| Formula | Symmetry | Case | Theory | Remark | Result | expt. |
|---|---|---|---|---|---|---|
| tetragonal NbBiSr$_{2}$O$_{6}$ | #123 | pressure: 20 GPa | AM05 | - | mean density of states in a window of roughly ±0.2 eV centred on E$_{F}$ 0.186 states/eV per atom | - |
| orthorhombic Ni$_{3}$SSe$_{2}$ | #63 | - | GGA-PBEsol | - | mean density of states in a window of roughly ±0.4 eV centred on E$_{F}$ 1.040 states/eV per atom | - |
| orthorhombic Ag1 As2 Cu1 S2 | #26 | uniaxial strain ∥ [100]: -0.8% | PET-OMAD-S (machine-learned potential) | - | volume per atom 20.7 Å3/atom | - |
| TlI | F-43m | - | GW (G0W0 from PBE) | - | theoretical lowest direct band-gap energy E$_{dir}$ 4.439 eV | TlI (Cmcm): band gap 2.8 eV |
| rhombohedral ordered In$_{0.4}$Ga$_{0.6}$Sb | #160 | - | MACE-MPA-0 (machine-learned potential) | without LO-TO splitting | maximum zone-center phonon frequency (no LO-TO splitting) 195 cm^-1 | - |
| trigonal Sn$_{2}$TiS$_{3}$Se$_{3}$ | #156 | - | HSE | - | theoretical lowest direct band-gap energy E$_{dir}$ 1.060 eV | - |
| InGaPAs | R3m | +0.5% biaxial strain in the (0001) plane | GGA-PBEsol | - | volume per atom 24.2 Å3/atom | - |
| orthorhombic Sn$_{2}$NiCu$_{5}$ | #38 | under biaxial strain of -2% in the (010) plane | r²SCAN | - | mean density of states in a window of roughly ±0.2 eV centred on E$_{F}$ 0.376 states/eV per atom; average in-plane stress (tensile positive) -2.883 GPa | - |
| pyrochlore Y2Hf2O7 | Fd-3m | at 16 GPa | GGA-PBEsol | - | volume per atom 11.8 Å3/atom | - |
| LiLa2TaO6 | P21/c | -2% biaxial strain in the (001) plane | GGA-PBEsol | doubtful | hole conductivity effective mass (directional harmonic mean) 1.504 m_e | - |
| rhombohedral LiGaSe$_{2}$ (lithium gallium selenide) | #160 | - | PET-OMAD-S (machine-learned potential) | without LO-TO splitting | maximum zone-center phonon frequency (no LO-TO splitting) 432 cm^-1 | - |
| tetragonal MoW$_{2}$Ta$_{2}$ | #107 | - | GGA-PBE | - | mean density of states in a window of roughly ±0.2 eV centred on E$_{F}$ 0.516 states/eV per atom | - |